Computed values

tetragonal TaCuZn2 (P4/mmm)
functional: HSE06
remark: doubtful: it includes the strain energy of another functional's geometry
energy of formation: -0.07 eV per atom

tetragonal BaCuAsS4 (I-4), neutral arsenic antisite on the copper site, relative to the pure elements, supercell of 28 atoms
functional: SevenNet-0+D3(BJ) (machine-learned potential)
defect formation energy: -0.95 eV

tetragonal IrRh2Pt (P4/mmm)
functional: HSEsol+SOC
density of states within about 0.2 eV of the Fermi level: 0.834 states/eV per atom
mean Fermi velocity: 5.356 10⁵ m/s

tetragonal Cd3Zn3S4Se2 (P-4m2), neutral vacancy on the zinc sublattice (next to 2 S and 2 Se), calculated in a cell of 24 atoms
functional: r2SCAN
remark: doubtful: the moment doesn't fit the electron count, so bands are partly filled on this k-mesh
net spin moment of the cell: 1.477 μB
largest spin moment on one atom: 0.314 μB

tetragonal Ca2MgPt4Al3 (P-4m2), neutral vacancy on the calcium sublattice, relative to the pure elements, supercell of 40 atoms
functional: LDA
remark: doubtful: it includes the strain energy of another functional's geometry
defect formation energy: 3.43 eV

orthorhombic Cd3ZnS2Se2 (Amm2)
functional: HSE06
calculated band gap: 0.93 eV

orthorhombic Ga2Al2P3As (Cmm2), neutral aluminum antisite on the arsenic site, calculated in a cell of 32 atoms
functional: SCAN
net spin moment of the cell: 2 μB
largest spin moment on one atom: 0.164 μB

monoclinic Sn4Ge6S2Te7Se (Pm)
functional: HSE06
median energy of the optical transitions: 1.851 eV

rhombohedral Sb4Te3 (R-3m), tantalum replacing antimony (6-fold site), 1-in-16 replacement
functional: r2SCAN
remark: doubtful
lattice constant c: 43.34 Å

perovskite SrIrO3 (Pnma)
functional: r2SCAN
energy of formation: -1.79 eV per atom

trigonal Co2BiO6 (11-20) (P-31m), t_film = 9.7 Å
functional: r2SCAN
surface energy: 1.24 J/m²

trigonal YNi3AuB (P-31m), gallium replacing boron, 1-in-6 replacement
functional: r2SCAN
density of states within about 0.4 eV of the Fermi level: 0.455 states/eV per atom

Ca5Sn3H (Fmmm), neutral H vacancy, 36-atom cell
functional: r2SCAN
density of states within about 0.4 eV of the Fermi level: 0.444 states/eV per atom

triclinic KGeTaS5 (P-1), zirconium replacing tantalum, 1-in-6 replacement
functional: HSE06
remark: doubtful: it includes the strain energy of another functional's geometry
substitution energy: -0.13 eV

hexagonal Zr3CN2 (P-6m2), neutral vacancy on the zirconium sublattice (site 3 of 4), calculated in a cell of 36 atoms
functional: PBEsol
density of states within about 0.4 eV of the Fermi level: 0.326 states/eV per atom

monoclinic Li2AlPt3Pd6 (C2/m)
functional: HISS
calculated band gap: 0.00 eV

rhombohedral AlB3As4 (11-20) (R3m), t_film = 7.0 Å
functional: PBEsol
ionization potential: 5.12 eV

orthorhombic Mg5SSe4 (010) (Immm), t_film = 8.1 Å
functional: r2SCAN
calculated smallest direct gap: 2.837 eV

trigonal Hf3S5Te (P31m), 2D form, 4 monolayers
functional: mBEEF
mean electron mass: 0.45 electron masses

triclinic Mg3ZnCd6S2Te8 (P1)
functional: PET-MAD-S 1.6 (machine-learned potential)
energy of formation: -0.79 eV per atom

cubic AuAgSb (110) (F-43m), t_film = 9.1 Å
functional: HSE06
remark: doubtful
work function: 4.80 eV

monoclinic YHf5N6 (C2/m), neutral interstitial nitrogen, calculated in a cell of 36 atoms
functional: PBEsol
density of states within about 0.4 eV of the Fermi level: 0.236 states/eV per atom

hexagonal ZrIrAs (P-62m)
functional: SCAN+rVV10
remark: doubtful: it includes the strain energy of another functional's geometry
energy of formation: -0.99 eV per atom

rhombohedral V2CS (11-20) (R-3m), t_film = 9.1 Å
functional: HSE06
density of states within about 0.2 eV of the Fermi level: 0.410 states/eV per atom

monoclinic V4Rh (C2/m)
functional: rev-vdW-DF2
density of states within about 0.2 eV of the Fermi level: 0.850 states/eV per atom

monoclinic MnGeSe4 (P2/m)
functional: PBEsol+DMFT
calculated band gap: 0.00 eV

tetragonal Rb2VF4 (I4/mmm)
functional: PBEsol
calculated widest gap near the Fermi level: 0.945 eV
calculated gap between filled and empty levels: 0.945 eV

monoclinic Bi5S7 (C2/m), neutral vacancy on the sulfur sublattice (site 2 of 4), calculated in a cell of 36 atoms
functional: PBEsol
density of states within about 0.4 eV of the Fermi level: 0.155 states/eV per atom

rhombohedral Pt3Sn4 (R-3m)
functional: optB88-vdW
remark: doubtful: it includes the strain energy of another functional's geometry
energy of formation: -0.31 eV per atom

tetragonal Sr2AuCu3As4 (P-4m2), aluminum replacing arsenic (site 1 of 3), 1-in-16 replacement
functional: HSE06
density of states within about 0.4 eV of the Fermi level: 0.269 states/eV per atom

rhombohedral VHf2TaC4 (11-20) (R-3m), t_film = 6.3 Å
functional: r2SCAN
work function: 3.54 eV

orthorhombic Ga5SbAs2Se3 (Pmm2)
functional: HSE06
energy of formation: -0.51 eV per atom